PET-MAD-S 1.6 (machine-learned potential) run on Mo2WZrS6Te2 (Cm, no. 8) (remark: doubtful: it includes the strain energy of another functional's geometry) finished: ΔEf = -0.91 eV atom⁻¹
DFT-PBEsol run on LiMnCl3 (R-3, no. 148) finished: ΔEf = -1.37 eV atom⁻¹
DFT-PBEsol run on RhPt (R-3m, no. 166) finished: ΔEf = -0.01 eV atom⁻¹
PET-MAD-S 1.6 (machine-learned potential) run on Ca4Ga2Al (R-3m, no. 166) finished: ΔEf = -0.34 eV atom⁻¹
DFT-r2SCAN run on ordered Mg0.25Cd0.625Hg0.125S (Fmm2, no. 42) finished: ΔEf = -0.93 eV atom⁻¹
r2SCAN+D3(BJ)-ATM run on Zr3TaSe8 (C2/m), sheet, 1 layer finished: ΔEf = -1.32 eV atom⁻¹
r2SCAN+SOC run on Ti3Pt5 (P4/mmm, no. 123) (remark: doubtful: it includes the strain energy of another functional's geometry) finished: ΔEf = -0.95 eV atom⁻¹
MACE-MPA-0 (machine-learned potential) run on MgSe2 (C2/m, no. 12) finished: ΔEf = -0.75 eV atom⁻¹
DFT-PBEsol run on Ti3Ru4Al (Pmmm) finished: ΔEf = -0.76 eV atom⁻¹
DFT-PBEsol run on CuIrPt2Ni4Al8 (C2/m, no. 12) finished: ΔEf = -0.72 eV atom⁻¹
DFT-r2SCAN run on InTe (indium monotelluride) (Pnnm, no. 58) finished: ΔEf = -0.38 eV atom⁻¹; vs measured: InTe (I4/mcm): formation enthalpy -17.2 kcal/mol (298 K)
TM run on Ru4Au5 (I4/mmm) (remark: doubtful: it includes the strain energy of another functional's geometry) finished: ΔEf = 0.31 eV atom⁻¹
DFT-r2SCAN run on In3AlGa2Sb6 (P31m, no. 157) finished: ΔEf = -0.21 eV atom⁻¹
DFT-HSE06 run on ordered Zn0.5Mg0.25Cd0.25S0.75Se0.25 (Pm, no. 6) finished: ΔEf = -1.01 eV atom⁻¹
rev-vdW-DF2 run on Ag2CuSbSe4 (I-42m, no. 121) (remark: doubtful: it includes the strain energy of another functional's geometry) finished: ΔEf = -0.04 eV atom⁻¹
DFT-PBEsol run on LaRu2AlO6 (Pmn21, no. 31) finished: ΔEf = -1.93 eV atom⁻¹
DFT-HSE06 run on BaZnAl3 (I-4m2, no. 119) (remark: doubtful: it includes the strain energy of another functional's geometry) finished: ΔEf = -0.26 eV atom⁻¹
DFT-HSE06 run on Ti4Ni3PtGe4 (P-43m, no. 215) finished: ΔEf = -0.82 eV atom⁻¹
DFT-HSE06 run on ordered Mg0.75Zn0.25WO4 (C2, no. 5) finished: ΔEf = -2.34 eV atom⁻¹
DFT-HSE06 run on Sc3AsTe (P21/m, no. 11) (remark: doubtful: it includes the strain energy of another functional's geometry) finished: ΔEf = -1.17 eV atom⁻¹
SG4 run on Pd2Au8Ag (C2/m, no. 12) (remark: doubtful: it includes the strain energy of another functional's geometry) finished: ΔEf = -0.06 eV atom⁻¹
DFT-PBEsol run on Ba2Ir2SO3 (Pm, no. 6) finished: ΔEf = -1.43 eV atom⁻¹
PET-OMat-S (machine-learned potential) run on PtNi2Ga (I-4m2, no. 119) finished: ΔEf = -0.36 eV atom⁻¹
DFT-HSE06 run on In2Sn2O7 (C2/m) finished: ΔEf = -1.56 eV atom⁻¹
PET-MAD-S 1.6 (machine-learned potential) run on AgSnSb (Pbca, no. 61) finished: ΔEf = 0.12 eV atom⁻¹
PET-OMat-S (machine-learned potential) run on ZrAuGa (Pnma) finished: ΔEf = -0.60 eV atom⁻¹
DFT-HSE06 run on PbCd3S4 (Cm, no. 8) finished: ΔEf = -0.65 eV atom⁻¹
DFT-r2SCAN run on BaPdSi (P213, no. 198) finished: ΔEf = -0.81 eV atom⁻¹
DFT-r2SCAN run on GaAlNAs (P2221, no. 17) finished: ΔEf = -0.47 eV atom⁻¹
MS-B86bl run on TaMoSe3Te (Cm, no. 8) (remark: doubtful: it includes the strain energy of another functional's geometry) finished: ΔEf = -0.58 eV atom⁻¹
DFT-HSE06 run on BaAg2InSe4 (I-42m) (remark: doubtful: it includes the strain energy of another functional's geometry) finished: ΔEf = -0.85 eV atom⁻¹
r2SCAN+rVV10 run on NiC2N2S2 (C2/m, no. 12) finished: ΔEf = 0.03 eV atom⁻¹; vs measured: formation enthalpy 22.8 kcal/mol (298 K)